| crystal | space group | system | method | remark | result |
|---|---|---|---|---|---|
| SrCa2In2As4 | No. 2 | ordered variant in P-1 | r2SCAN | doubtful: it includes the strain energy of another functional's geometry | formation energy -0.98 eV/atom |
| PtCu2 | No. 164 | - | HSE06 | - | electronic DOS in a window of about ±0.2 eV centered on the Fermi energy 0.246 states/eV per atom; average Fermi velocity 11.59 10⁵ m/s |
| Ba5AuZn4 | No. 123 | -1.5% uniaxial deformation along [100] | r²SCAN+rVV10+SOC | - | electronic DOS in a window of about ±0.2 eV centered on the Fermi energy 0.835 states/eV per atom |
| TaNb2WC4 | No. 166 | R-3m ordered phase, 40% dissimilar pairs | HSE06 | - | calculated band gap Eg 0.00 eV |